First-principles data

Crystal & Case & Method & Result \\
\hline
saddle point for the gas-phase SiH2Br2 + BH3 → SiH3Br + BH2Br ligand-exchange reaction & singlet-state reaction & ωB97X-D3(BJ) & breaking Si–Br bond length 2.46 angstrom; order of the breaking silicon-bromine bond from Mayer analysis 0.66; breaking B–H bond length 1.25 angstrom; order of the breaking boron-hydrogen bond from Mayer analysis 0.61; Si-H distance (forming bond) 1.80 angstrom; Mayer's bond order for the nascent silicon-hydrogen bond 0.33 \\
formation of SiBr3SiBrF2 from SiBr4 and SiF2 via gas-phase insertion & - & ωB97X-D3(BJ) & internuclear distance R(Si-Br) of the ruptured bond in the reaction product 3.67 angstrom; MBO(Si···Br) for the cleaved bond in the product 0.04; Si-Si distance (new bond in the product) 2.31 Å; Si-Si Mayer bond order (new bond in the product) 0.90; r_Si–Br (new bond, product geometry) 2.18 angstrom; Mayer bond order of the product's new silicon–bromine bond 1.23 \\